Computed values

r²SCAN run on LiCaGaN₂ (P2₁/c, No. 14), (010) slab, t_film = 3.4 Å finished: ionization potential = 4.14 eV
PBEsol run on CaFeC, (100) film, film thickness ~12 Å, plane indexed on the ordered lattice finished: calculated band gap = 0.00 eV
TASK run on Pb3Hf2SnO9 (P3m1) finished: calculated widest gap near the Fermi level = 4.631 eV, calculated gap between filled and empty levels = 4.631 eV
HSE06 run on TiS (P63/mmc) finished: density of states within about 0.2 eV of the Fermi level = 0.429 states/eV per atom, mean Fermi velocity = 3.282 10⁵ m/s